Calculated properties

## a-InGaZnO4 (cooling rate 3 K/ps), O atom (bonded to 1 In, 1 Ga and 1 Zn; 3.83 Å from the defect) at an O vacancy holding one H (charge -1; as H on metal; the missing O was bonded to 1 In, 1 Ga and 2 Zn; nearest metals Ga at 1.2 Å, Ga at 1.7 Å, Ga at 2.8 Å, Zn at 3.0 Å and In at 3.3 Å)
r²SCAN results
remark: such values missed their lab check; a learned potential made the glass; it may ionize in a larger cell; metals trap two of the electrons, and in HSE06 such forms are almost never as stable as charge +1
¹⁷O QCC (C_Q): 4.99 MHz
asymmetry ηQ of the quadrupole coupling tensor: 0.52

## α-quartz SiO2, B in an interstitial position, charge +1, atom: Si with 3 O at 1.61 to 1.66 Å and 1 Si at 2.33 Å, 2.4 Å from the defect
r²SCAN results
remark: the vacancy's electrons may be shared out unevenly
ground-state partial charge on silicon from Bader analysis: 2.31 e
change in Si Bader charge relative to the perfect crystal: -0.92 e